First-principles data

NaZnRhF6 (space group P-31c) by r2SCAN shifted to the HSE06 gap => direct optical absorption onset E_onset at 1 μm⁻¹ 4.75 eV, calculated absorption onset relative to the band gap 0.05 eV, direct optical absorption onset E_onset at 10 μm⁻¹ 6.92 eV, direct optical absorption coefficient α at λ = 589 nm 0.00 per μm, theoretical maximum power conversion efficiency of a 0.5 μm thick solar cell from direct absorption 0.0 %
CsNaZnCl4 (space group P21/m) by r2SCAN+rVV10 shifted to the HSE06 gap => direct optical absorption onset E_onset at 1 μm⁻¹ 6.06 eV, calculated absorption onset relative to the band gap 0.08 eV, direct optical absorption onset E_onset at 10 μm⁻¹ 6.83 eV, direct optical absorption coefficient α at λ = 589 nm 0.00 per μm, theoretical maximum power conversion efficiency of a 0.5 μm thick solar cell from direct absorption 0.0 %
Dy6SeO12 (space group R-3) by r2SCAN shifted to the HSE06 gap (remark: 4f levels left out) => direct optical absorption onset E_onset at 1 μm⁻¹ 3.92 eV, calculated absorption onset relative to the band gap 0.16 eV, direct optical absorption onset E_onset at 10 μm⁻¹ 5.52 eV, direct optical absorption coefficient α at λ = 589 nm 0.00 per μm, theoretical maximum power conversion efficiency of a 0.5 μm thick solar cell from direct absorption 0.1 %
LiFeV(PO4)2F2 (space group P1) by r2SCAN+U shifted to the HSE06 gap => direct optical absorption onset E_onset at 1 μm⁻¹ 3.19 eV, calculated absorption onset relative to the band gap 0.10 eV, direct optical absorption onset E_onset at 10 μm⁻¹ 3.90 eV, direct optical absorption coefficient α at λ = 589 nm 0.00 per μm, theoretical maximum power conversion efficiency of a 0.5 μm thick solar cell from direct absorption 1.9 %
Cr3O4 (trichromium tetroxide) (space group I41/amd) by r2SCAN+U shifted to the HSE06 gap => direct optical absorption onset E_onset at 1 μm⁻¹ 3.04 eV, calculated absorption onset relative to the band gap 0.28 eV, direct optical absorption onset E_onset at 10 μm⁻¹ 3.34 eV, direct optical absorption coefficient α at λ = 589 nm 0.00 per μm, theoretical maximum power conversion efficiency of a 0.5 μm thick solar cell from direct absorption 4.1 %
AlSiO3(OH) phase Egg by r2SCAN shifted to the HSE06 gap => direct optical absorption onset E_onset at 1 μm⁻¹ 8.31 eV, calculated absorption onset relative to the band gap 0.30 eV, direct optical absorption onset E_onset at 10 μm⁻¹ 9.34 eV, direct optical absorption coefficient α at λ = 589 nm 0.00 per μm, theoretical maximum power conversion efficiency of a 0.5 μm thick solar cell from direct absorption 0.0 %
Y2O2Se (yttrium oxyselenide) (space group I4/mmm) by r2SCAN shifted to the HSE06 gap => direct optical absorption onset E_onset at 1 μm⁻¹ 3.46 eV, calculated absorption onset relative to the band gap 0.50 eV, direct optical absorption onset E_onset at 10 μm⁻¹ 3.53 eV, direct optical absorption coefficient α at λ = 589 nm 0.00 per μm, theoretical maximum power conversion efficiency of a 0.5 μm thick solar cell from direct absorption 1.2 %
MnTa2(P2O7)3 (space group P21/c) by r2SCAN+U shifted to the HSE06 gap => direct optical absorption onset E_onset at 1 μm⁻¹ 2.96 eV, calculated absorption onset relative to the band gap 0.05 eV, direct optical absorption onset E_onset at 10 μm⁻¹ 5.46 eV, direct optical absorption coefficient α at λ = 589 nm 0.00 per μm, theoretical maximum power conversion efficiency of a 0.5 μm thick solar cell from direct absorption 4.6 %
C6H11NO4 (space group C2) by r2SCAN+rVV10 shifted to the HSE06 gap => direct optical absorption onset E_onset at 1 μm⁻¹ 6.83 eV, calculated absorption onset relative to the band gap 0.41 eV, direct optical absorption onset E_onset at 10 μm⁻¹ 7.44 eV, direct optical absorption coefficient α at λ = 589 nm 0.00 per μm, theoretical maximum power conversion efficiency of a 0.5 μm thick solar cell from direct absorption 0.0 %
Ra2Al2O5 (space group Ima2) by r2SCAN shifted to the HSE06 gap => direct optical absorption onset E_onset at 1 μm⁻¹ 4.07 eV, calculated absorption onset relative to the band gap 0.13 eV, direct optical absorption onset E_onset at 10 μm⁻¹ 5.19 eV, direct optical absorption coefficient α at λ = 589 nm 0.00 per μm, theoretical maximum power conversion efficiency of a 0.5 μm thick solar cell from direct absorption 0.0 %
LT-zirconium(IV) molybdate by r2SCAN shifted to the HSE06 gap => direct optical absorption onset E_onset at 1 μm⁻¹ 4.87 eV, calculated absorption onset relative to the band gap 0.24 eV, direct optical absorption onset E_onset at 10 μm⁻¹ 5.08 eV, direct optical absorption coefficient α at λ = 589 nm 0.00 per μm, theoretical maximum power conversion efficiency of a 0.5 μm thick solar cell from direct absorption 0.0 %
Ba2CeF8 (space group C2/m) by r2SCAN shifted to the HSE06 gap => direct optical absorption onset E_onset at 1 μm⁻¹ 4.17 eV, calculated absorption onset relative to the band gap 0.12 eV, direct optical absorption onset E_onset at 10 μm⁻¹ 4.38 eV, direct optical absorption coefficient α at λ = 589 nm 0.00 per μm, theoretical maximum power conversion efficiency of a 0.5 μm thick solar cell from direct absorption 0.0 %
κ-disodium disilicate by r2SCAN shifted to the HSE06 gap => direct optical absorption onset E_onset at 1 μm⁻¹ 6.51 eV, calculated absorption onset relative to the band gap 0.14 eV, direct optical absorption onset E_onset at 10 μm⁻¹ 8.06 eV, direct optical absorption coefficient α at λ = 589 nm 0.00 per μm, theoretical maximum power conversion efficiency of a 0.5 μm thick solar cell from direct absorption 0.0 %
K3IBr2 (space group P-3m1) by r2SCAN+rVV10 shifted to the HSE06 gap => direct optical absorption onset E_onset at 1 μm⁻¹ 4.99 eV, calculated absorption onset relative to the band gap 0.14 eV, direct optical absorption onset E_onset at 10 μm⁻¹ 6.17 eV, direct optical absorption coefficient α at λ = 589 nm 0.00 per μm, theoretical maximum power conversion efficiency of a 0.5 μm thick solar cell from direct absorption 0.0 %
LaB3O6 (space group P21/c) by r2SCAN shifted to the HSE06 gap => direct optical absorption onset E_onset at 1 μm⁻¹ 7.06 eV, calculated absorption onset relative to the band gap 0.13 eV, direct optical absorption onset E_onset at 10 μm⁻¹ 7.30 eV, direct optical absorption coefficient α at λ = 589 nm 0.00 per μm, theoretical maximum power conversion efficiency of a 0.5 μm thick solar cell from direct absorption 0.0 %
Y2Ga3Al3(BO3)8 (space group P1) by r2SCAN shifted to the HSE06 gap => direct optical absorption onset E_onset at 1 μm⁻¹ 7.30 eV, calculated absorption onset relative to the band gap 0.19 eV, direct optical absorption onset E_onset at 10 μm⁻¹ 7.95 eV, direct optical absorption coefficient α at λ = 589 nm 0.00 per μm, theoretical maximum power conversion efficiency of a 0.5 μm thick solar cell from direct absorption 0.0 %